Calculated properties

Crystal & Symmetry & System & Theory & Remark & Result \\
\hline
amorphous phase of InGaZnO₄ (270 K/ps quench) & - & O atom (neighbours Zn at 1.89 Å (which has 4 O), Zn at 1.95 Å (5 O), In at 2.02 Å (5 O); 3.09 Å from the defect) at an O vacancy (charge +2; the missing O was bonded to 1 In, 1 Ga and 2 Zn; nearest metals In at 2.4 Å, Zn at 2.4 Å, Ga at 2.6 Å, Zn at 3.0 Å and Zn at 3.2 Å) & r²SCAN with half a core hole & such values missed their lab check; a learned potential made the glass & O K-edge XANES onset shift (same atom, with defect minus without) -0.41 eV; defect-induced shift of the same atom's O K-edge absorption centroid -0.25 eV \\
monoclinic hafnium(IV) oxide & P2₁/c & defect pair of hafnium-site silicon and hydrogen at an interstitial site (Si_Hf–Hᵢ), charge 0, spin 1/2, about C1 symmetry, nucleus: Hf with 7 O at 2.04 to 2.24 Å, 3.37 Å from the atom with the most spin & PBEsol on HSE06 geometries & this charge is never the stable one; the isotropic part lacks core polarization & Hf-177 isotropic HFCC 12.3 MHz; b(¹⁷⁷Hf) in A∥ = a + 2b 0.94 MHz \\
rutile tin(IV) oxide & - & defect pair of tin-site aluminum and an oxygen vacancy defect (Al_Sn–v_O), ground-state structure at each charge state q & HSE06 hybrid DFT & not checked against measurements & ΔEf (q = +1, EF = E_VBM) at a hydrostatic volume change ΔV/V0 = -1.5% -132 meV; ΔEf (q = +1, EF = E_VBM) at a hydrostatic volume change ΔV/V0 = +1.5% 112 meV; formation energy at -2% (001) biaxial strain relative to the unstrained crystal, charge state +1, Fermi level at the valence band maximum -258 meV; formation energy at +2% (001) biaxial strain relative to the unstrained crystal, charge state +1, Fermi level at the valence band maximum 143 meV; strain-induced shift in formation energy for the lowest-energy defect orientation, uniaxial stress along [100], -1% strain, q = +1, EF = E_VBM -25 meV; strain-induced shift in formation energy for the lowest-energy defect orientation, uniaxial stress along [100], +1% strain, q = +1, EF = E_VBM 16 meV \\
elemental silicon (Si) & - & substitutional oxygen atom (O_Si), neutral, off-site O, vacancy–interstitial-like, defect concentration 1×10²⁰ cm⁻³ & PBEsol (partly with r²SCAN force constants) + T-matrix and Boltzmann transport & the same calculation in r2SCAN missed its lab check; from a small supercell, whose images affect the defect strongly & drop in κ_lat at room temperature 69 %; Δ(1/κ) at room temperature 17 m K/kW \\
the reaction ScCp3(g) + 3/2 [Al(N(CH3)2)3]2(g) → Al3Sc(s) + 9 CH3NCH2(g) + 15/2 C2H2(g) + 9/2 H2(g) & - & - & r²SCAN+rVV10//rev-vdW-DF2 & this method missed its lab check, putting depositions too far uphill & ZPE-uncorrected reaction energy (electronic energies only) 35.62 eV; reaction free energy at 200 °C with each gas at 1 bar 18.96 eV; reaction free energy at 300 °C with each gas at 1 bar 15.99 eV; reaction free energy at 400 °C with each gas at 1 bar 13.00 eV \\
the gas-phase reaction BH2(NEt2) → BH + HNEt2 & - & - & ωB97M(2)//PBE0-D3(BJ) & not checked against measurements & molar enthalpy of reaction, Δ_rH_m, at 298 K 510.8 kJ mol⁻¹ \\
the aqueous cleavage of the Ge-H bond of GeH(GeH3)2-H (a cluster model of germanium) by HF2⁻ & - & no further explicit waters, etchant at 1 mol/L, direct path with no adduct & LC-ωPBE-D3(BJ)/SMD//B3LYP-D4 & this method missed its lab check; with so few waters the separated reactants lie too high, so the etchant seems too reactive; ωB97M-V's barriers for Ge and SiGe are far above those from measured etch rates & ΔG‡ at 25 °C (maximum rise in G from the reactants or any prior minimum) 134.4 kJ mol⁻¹; base-10 logarithm of the per-bond Eyring rate in s⁻¹ at 25 °C and an etchant concentration of 1 mol L⁻¹ -10.7 \\
Zn–Br bond cleavage in adsorbed ZnBr on Mo(110), leaving Zn* and Br* & - & - & rev-vdW-DF2 & this method missed its lab check & ETS − EIS, with the adsorbed reactant as initial state 0.05 eV \\
gas-phase dissociation SnF4(NMe3)⁺ (in loosely held pieces) → SnF4 + NMe3⁺ & - & - & ωB97M-V//ωB97X-D3(BJ) & not checked against measurements & energy of dissociation at 0 K 0.23 eV \\
wurtzite AlN doped with 8.33% Sc on the cation sites & - & (0001) film, +3% biaxial strain, Al₄₄Sc₄N₄₈ SQS cell, homogeneous polarization switching via the h-BN-like structure & DFT-LDA & the same calculation in r2SCAN+rVV10 missed its lab check; real films switch at far lower fields & forward intrinsic coercive field (maximum-slope estimate from the switching path) 17.0 MV/cm; backward-switching intrinsic Ec, from the steepest gradient of the energy–polarization path 17.0 MV/cm \\
gaseous ZnEt(OSiMe3) & - & name: ethyl(trimethylsiloxo)zinc & ωB97X-D3(BJ) & - & Zn(center)–C(ligand) distance 1.934 Å; Zn–O interatomic distance 1.773 Å; θ(C–Zn–O) 179 deg \\
gas-phase DEA pathway from B(CF₃)Cl₂ to the fragment anion CF₃⁻ and its neutral counterpart BCl₂ & - & - & PBE0-D3(BJ)//ωB97X-D3(BJ) & not checked against measurements & thermodynamic energy threshold E_thr at 0 K 2.58 eV \\
AlMe3 adsorbed on 4H-SiC(0001), with one H on each top Si atom & - & undissociated, 1.02 molecules/nm² & r²SCAN+rVV10 & - & adsorbate charge state from Bader charge analysis (net charge, electron gain negative) -0.01 e; shift in the local vacuum level above the surface upon adsorption 0.19 eV \\
gas-phase dissociative ionization e⁻ + IrH(chd) → IrH⁺ + chd + 2 e⁻ & - & chd: 1,3-cyclohexadiene & B2GP-PLYP-D3(BJ)//ωB97X-D3(BJ) & not checked against measurements & thermodynamic energy threshold E_thr at 0 K 12.18 eV \\
a-In–Ga–Zn–O with cation ratio In:Ga:Zn = 2:2:1 & - & O atom (bonded to 4 In at 2.14 to 2.38 Å), non-defective cell, melt-quench realization 4 & r2SCAN meta-GGA & such values missed their lab check; a learned potential made the glass & C_Q(¹⁷O) 1.60 MHz; asymmetry parameter η of the electric field gradient tensor 0.27 \\
one Ni atom on free-standing pristine monolayer 1T-HfS2 & - & - & r²SCAN+rVV10 & this method missed its lab check & E_sheet + E_free atom − E_sheet+atom at the most stable site 4.22 eV; ETS − E_free atom for penetration through the sheet -1.61 eV; energy at the most stable site relative to bulk Ni 0.63 eV; energy relative to bulk Ni at the transition state for passing through 3.24 eV \\
gaseous CHFClBr⁺ & - & doublet, cation of: bromochlorofluoromethane & ωB97X-D3(BJ) & - & C–H interatomic distance 1.089 Å; C–F interatomic distance 1.300 Å; C–Cl interatomic distance 1.757 Å; C–Br interatomic distance 1.971 Å; θ(Br–C–Cl) 90 deg; θ(Br–C–F) 113 deg \\
cubic strontium titanium trioxide & Pm3̄m & strontium-site zinc (Zn_Sr) & DD-RSH-CAM & - & Zn–O nearest-neighbour bond length for charge +2 2.00 Å; Zn dopant offset from the lattice site at q = +2 0.83 Å; Zn–O nearest-neighbour bond length for charge 0 2.05 Å; Zn dopant offset from the lattice site at q = 0 0.91 Å \\
a-Al₂O₃ with a surface OH coverage of 7.2 per nm² & - & reaction [C5H7O2]* + Mo(PhEt)2 → [C5H7O2]Mo(PhEt)* + PhEt (Mo(PhEt)2 = bis(ethylbenzene)molybdenum) at a full inhibitor layer of acetylacetone (enol) (bound by Hacac + OH* → C5H7O2* + H2O; 3.6 per nm²), less one molecule per cell,, 1.11 nm² of surface per supercell & r²SCAN+rVV10 & not checked against measurements; one patch of a glass that a learned potential made; the slab has a lower form & adsorbed-product state energy with respect to the isolated reactants 0.50 eV; ΔE, separated reactants → separated products 1.09 eV \\
α-cristobalite SiO₂(101) surface with 4.9 single silanol groups per nm² & - & C atom (bonded to 3 C and La; one of 3 alike) of intact adsorbed La(iPrCp)3, 0.61 nm⁻² coverage & r²SCAN+rVV10 & - & minimum C–C bond length 1.42 Å; maximum C–C bond length 1.51 Å; internuclear distance of the carbon-lanthanum bond 2.84 Å; height above the topmost non-hydrogen atom of the adsorbate-free surface 3.6 Å \\
polar orthorhombic (Pca21) HfO2 with Si on 6.25% of the cation sites & - & (111) film at -1% biaxial strain, one quasi-random Hf30Si2O64 cell, uniform polarization reversal with oxygen crossing the cation planes, through Pbcm & r²SCAN+rVV10 & not checked against measurements & energy barrier to polarisation reversal, ΔEb 183.5 meV per formula unit; ΔE between final and initial polarization states, E_final − E_initial, with dopants kept on their original sites -6.6 meV per formula unit; ferroelectric polarization Ps along c, half of the total reversal 2P_s 81.7 μC/cm²; out-of-plane spontaneous polarization 48.5 μC/cm² \\
rutile TiO₂–ZrO₂ with (101) superlattice ordering & - & cation planes per layer: 1/1, stress: zero, SG Pc & r²SCAN+rVV10 & not checked against measurements & normalised weight w_O at the valence band edge 0.99; Ti contribution to the conduction band minimum 0.83; Zr contribution to the conduction band minimum 0.10; O contribution to the conduction band minimum 0.07 \\
tetragonal copper dialuminide (CuAl₂) & I4/mcm & Cu randomly substituted for Al, 2.9 defects per 100 lattice sites, i.e. 4% of the Al sublattice & DFT (PBEsol) & - & typical dNN(Cu–Cu) 2.39 Å; typical separation of Cu from its nearest Al neighbour 2.54 Å; typical dNN(Al–Al) 2.70 Å \\
the aqueous conversion of [Ru(C2H7NO)(H2O)4]³⁺ (octahedral, doublet, ligand bound by 1 alcohol OH and 1 amine N, protonated at coordinated alcohol O) to [Ru(C2H7NO)(H2O)5]³⁺ (octahedral, doublet, ligand bound by 1 amine N, protonated at alcohol O) & - & balanced by liquid water; ligand, in any protonation state: ethanolamine & ωB97M-V/SMD//B3LYP-D4 with 12 explicit outer waters and a learned potential's vibrations & not checked against measurements; unsure by about 10 kJ/mol & standard Gibbs free energy change at 25 °C 26.0 kJ mol⁻¹ \\